BSb, two-dimensional structure, biaxial in-plane strain ε = +2.4% | revPBE | computed smallest direct gap: 0.449 eV
MgFe₂Al₂O₆ (Pnnm, No. 58) | DFT (r2SCAN) | largest spin moment on one atom: 3.630 μB